Compound, Symmetry, Case, observed, Theory, Remark, Result
CuZnSn, #69, "(110) slab, 4.5 Å film", -, GGA-PBEsol, -, E_vac − EF 4.47 eV
WMoTe4, Pmn21, "sheet, 3 layers", -, PBE+D3(BJ), -, DOS near EF (about ±0.2 eV) 0.251 states/eV per atom
Ba2LaSbO6, C2/m, -, -, PBE+D3(BJ), -, elastic Debye temperature θD 296.1 K
Mg2SnS3, #71, -, -, GGA-PBEsol, -, volume per atom 19.8 A^3/atom
L12 PdCu3, Pm-3m, -, -, PW91, -, DOS near EF (about ±0.2 eV) 0.369 states/eV per atom; mean Fermi speed 7.176 10⁵ m/s
GaAlS3, #12, "(001) slab, 6.8 Å film", -, HSE06@PBE, -, calculated VBM–CBM gap 3.09 eV
In3As2Sb, #156, "neutral indium antisite on the antimony site (In_Sb), 24-atom cell, from the pure elements", -, r²SCAN, doubtful, formation energy E_f 1.16 eV
CuI, #156, "sheet, 2 layers", CuI (F-43m): electron affinity = 3 eV, DFT-LDA, -, CBM depth below vacuum 2.94 eV
InGa2P3, #119, "neutral indium monovacancy (V_In), 30-atom cell", -, DFT-LDA, "doubtful: the moment doesn't fit the electron count, so bands are partly filled on this k-mesh", net magnetic moment of the simulation cell (spin only) 0.754 μ_B; largest on-site spin moment 0.115 μ_B
α-WP2, -, "(100) slab, 14.9 Å film", -, GGA-PBE, -, DOS near EF (about ±0.2 eV) 0.445 states/eV per atom
ordered In1.5Al0.5O3, #146, -, -, GGA-PBE, -, calculated width of the largest electronic gap close to EF 1.632 eV; calculated E_gap (HOMO-LUMO) 1.632 eV
ordered HfGe0.5Si0.5O4, #82, "zirconium incorporated on the hafnium sublattice (Zr_Hf) (site 1 of 2), 1 in 4", -, GGA-PBE, doubtful, ΔV_atom/V_atom 0.165 %